Computed values

At the MS2 level, orthorhombic AlGaZn2La (space group Imm2) (remark: doubtful: it includes the strain energy of another functional's geometry) shows an energy of formation of -0.51 eV per atom.

According to PET-MAD-S 1.6+D3(BJ) (machine-learned potential), trigonal Rh3P3I5Br (space group P31m) has an energy of formation of -0.53 eV per atom.

According to HSE06, cubic SnCoSb (space group F-43m) has an energy of formation of 0.11 eV per atom.

According to LDA, hexagonal InCu3Pd2 (space group P-62m) has an energy of formation of -0.17 eV per atom.

At the r2SCAN+SOC level, tetragonal BiZn2Ba2SbF2 (space group P4mm) shows an energy of formation of -1.94 eV per atom.

According to PET-MAD-S 1.6 (machine-learned potential), rhombohedral PtCaH2 (space group R-3m) has an energy of formation of -0.61 eV per atom.

At the optPBE-vdW level, triclinic CdLiBO3 (space group P-1) (remark: doubtful: it includes the strain energy of another functional's geometry) shows an energy of formation of -2.13 eV per atom.

At the PET-MAD-S 1.6 (machine-learned potential) level, orthorhombic Ga3AlN2AsSb (space group Pmm2) shows an energy of formation of -0.17 eV per atom.

At the r2SCAN+SOC level, BaZnCd3 (space group I4mm) shows an energy of formation of -0.27 eV per atom.

According to PBEsol, orthorhombic Al4CuPdLa2 (space group Amm2) has an energy of formation of -0.58 eV per atom.

At the HSE06 level, rhombohedral FeW3 (space group R-3m) shows an energy of formation of 0.25 eV per atom.

According to MS1, tetragonal AlCoTi (space group I4mm) has an energy of formation of -0.46 eV per atom.

According to SevenNet-0 (machine-learned potential), cubic IrNbTa2 (space group Fm-3m) has an energy of formation of -0.35 eV per atom.

According to PET-OMAD-S (machine-learned potential), tetragonal In2LuBa (space group P4/mmm) has an energy of formation of -0.43 eV per atom.

According to LDA, rhombohedral GaIn6PAs6 (space group R3m) (remark: doubtful: it includes the strain energy of another functional's geometry) has an energy of formation of -0.22 eV per atom.

At the PBEsol level, chalcopyrite BeSiN2 (space group I-42d) shows an energy of formation of -1.34 eV per atom.